| crystal | symmetry | system | experiment | theory | remark | result |
|---|---|---|---|---|---|---|
| Al<sub>3</sub>Ru<sub>2</sub> | I4/mmm | -1.5% biaxial (001) strain at constant perpendicular cell length | - | revTPSS | - | electronic density of states near the Fermi level (within about 0.2 eV) 0.263 states/eV per atom |
| Cd<sub>2</sub>SnS<sub>2</sub>Se | I4mm | (110) biaxial strain, ε = +1.5% | - | SCAN+rVV10 | - | electronic density of states near the Fermi level (within about 0.2 eV) 0.125 states/eV per atom |
| NiIrFeV | Pmmm | (001) biaxial strain, ε = +1% | - | r²SCAN | doubtful | electronic density of states near the Fermi level (within about 0.2 eV) 0.487 states/eV per atom; average v<sub>F</sub> 3.635 10⁵ m/s; DOS spin polarization near E<sub>F</sub> -68.23 %; largest local spin magnetic moment μ<sub>spin</sub> 2.844 Bohr magnetons; energy difference ΔE with respect to the unstrained lattice 2.214 meV per atom; average in-plane stress (tensile positive) 2.965 GPa |
| CaSi2 | P42/mnm | - | - | r²SCAN+D3(BJ) | - | electronic density of states near the Fermi level (within about 0.2 eV) 0.256 states/eV per atom |
| TaNb<sub>2</sub>SiGe<sub>5</sub> | C2 | +2.4% biaxial (001) strain at constant perpendicular cell length | - | GGA-PBEsol | - | electronic density of states near the Fermi level (within about 0.2 eV) 0.389 states/eV per atom; energy difference ΔE with respect to the unstrained lattice 20.28 meV per atom; average in-plane stress (tensile positive) 8.181 GPa |
| Pd<sub>2</sub>Rh<sub>2</sub>SbAs | P4mm | - | - | r²SCAN | - | electronic density of states near the Fermi level (within about 0.2 eV) 0.149 states/eV per atom |
| MgRuGa | Amm2 | - | - | vdW-DF-cx | - | electronic density of states near the Fermi level (within about 0.2 eV) 0.382 states/eV per atom |
| Ni<sub>4</sub>PdIr<sub>3</sub> | Pmm2 | lattice fixed to that of Co<sub>3</sub>PdNi<sub>4</sub> | - | optPBE-vdW | - | electronic density of states near the Fermi level (within about 0.2 eV) 1.235 states/eV per atom |
| TaNbCo4Mo2 | P-4m2 | +1% biaxial strain in the (001) plane | - | r²SCAN | - | electronic density of states near the Fermi level (within about 0.2 eV) 1.298 states/eV per atom; energy difference ΔE with respect to the unstrained lattice 1.371 meV per atom; average in-plane stress (tensile positive) 2.016 GPa |
| Pd<sub>2</sub>Ni<sub>2</sub>GeTi | P4mm | - | - | GGA-PBEsol | - | electronic density of states near the Fermi level (within about 0.2 eV) 0.390 states/eV per atom |
| Al<sub>4</sub>Co<sub>2</sub>Fe | I4/mmm | - | - | HSE | doubtful | electronic density of states near the Fermi level (within about 0.2 eV) 0.131 states/eV per atom; DOS spin polarization near E<sub>F</sub> -46.58 %; largest local spin magnetic moment μ<sub>spin</sub> 2.143 Bohr magnetons |
| As<sub>4</sub>Te<sub>3</sub> | R-3m | (0001) biaxial strain, ε = +1.6% | - | HSE | - | electronic density of states near the Fermi level (within about 0.2 eV) 0.060 states/eV per atom |
| IrRu5 | Cmmm | -3% biaxial strain in the (001) plane, other dimensions held | - | DFT-LDA | - | electronic density of states near the Fermi level (within about 0.2 eV) 0.921 states/eV per atom |
| Mo<sub>2</sub>TiS<sub>2</sub>Se<sub>4</sub> | P3m1 | under uniaxial strain of -1% in the [1-100] direction | - | r²SCAN+D3(BJ) | - | electronic density of states near the Fermi level (within about 0.2 eV) 0.242 states/eV per atom; energy difference ΔE with respect to the unstrained lattice 1.103 meV per atom; σ<sub>uniaxial</sub> (tensile > 0) -1.630 GPa |
| Nb3CrN4 | R-3m | - | - | SCAN+rVV10 | doubtful | electronic density of states near the Fermi level (within about 0.2 eV) 0.408 states/eV per atom; largest local spin magnetic moment μ<sub>spin</sub> 2.482 Bohr magnetons |
| GaPd | Pm-3m | - | - | GW (G0W0@PBEsol) | - | electronic density of states near the Fermi level (within about 0.2 eV) 0.360 states/eV per atom; average v<sub>F</sub> 8.754 10⁵ m/s |
| MnTe2 | R-3m | - | MnTe2 (pyrite, Pa-3): ordered moment = 5 μB (for Mn) | rev-vdW-DF2 | - | electronic density of states near the Fermi level (within about 0.2 eV) 0.726 states/eV per atom; DOS spin polarization near E<sub>F</sub> -17.39 %; largest local spin magnetic moment μ<sub>spin</sub> 2.927 Bohr magnetons |
| AlCuAg<sub>2</sub>Se<sub>4</sub> | I-4 | - | - | r²SCAN | - | electronic density of states near the Fermi level (within about 0.2 eV) 0.765 states/eV per atom |
| Ni<sub>5</sub>Si | Cmmm | (001) biaxial strain, ε = +0.8% | - | GGA-PBEsol | - | electronic density of states near the Fermi level (within about 0.2 eV) 1.182 states/eV per atom; DOS spin polarization near E<sub>F</sub> -22.33 %; largest local spin magnetic moment μ<sub>spin</sub> 0.156 Bohr magnetons; energy difference ΔE with respect to the unstrained lattice 0.858 meV per atom; average in-plane stress (tensile positive) 1.870 GPa |
| GaAg<sub>2</sub>Au<sub>2</sub> | C2/c | - | - | r²SCAN | - | electronic density of states near the Fermi level (within about 0.2 eV) 0.303 states/eV per atom |
| RuTiZrHfN<sub>4</sub> | P2/m | - | - | DFT-LDA | - | electronic density of states near the Fermi level (within about 0.2 eV) 0.687 states/eV per atom |
| Au<sub>3</sub>Ag<sub>3</sub>O<sub>4</sub> | R-3m | under uniaxial strain of +2.4% in the [0001] direction | - | r²SCAN | - | electronic density of states near the Fermi level (within about 0.2 eV) 0.707 states/eV per atom; energy difference ΔE with respect to the unstrained lattice 1.263 meV per atom; σ<sub>uniaxial</sub> (tensile > 0) 1.185 GPa |
| Rh | Fm-3m | +1.2% uniaxial strain along [111] | - | DFT-LDA | - | electronic density of states near the Fermi level (within about 0.2 eV) 1.261 states/eV per atom; average v<sub>F</sub> 6.290 10⁵ m/s; energy difference ΔE with respect to the unstrained lattice 3.339 meV per atom; σ<sub>uniaxial</sub> (tensile > 0) 6.438 GPa |
| CuCoRhW | F-43m | lattice fixed to that of NbRhCoCu | - | SCAN | - | electronic density of states near the Fermi level (within about 0.2 eV) 0.577 states/eV per atom; average v<sub>F</sub> 2.592 10⁵ m/s; DOS spin polarization near E<sub>F</sub> 70.22 %; largest local spin magnetic moment μ<sub>spin</sub> 1.436 Bohr magnetons |